DFT results

Calculations on an O atom (bonded to 1 In, 1 Ga and 1 Zn; 2.97 Å from the defect) at an O vacancy (charge +2; the missing O was bonded to 2 In and 1 Ga; nearest metals Ga at 1.7 Å, In at 2.5 Å, In at 2.7 Å, Zn at 3.1 Å and In at 3.4 Å) in low-density amorphous InGaZnO₄ (4.75 g/cm³) with r²SCAN (remark: not checked against measurements; a learned potential made the glass; without the cell's charged background, about 0.2 eV higher per unit of positive charge; with the core hole its sign may differ) yield an O 1s binding energy shift in the initial-state approximation, relative to the O mean in the pristine film of 0.75 eV and an initial-state chemical shift of the O 1s XPS binding energy from the same atom's defect-free value of 0.24 eV.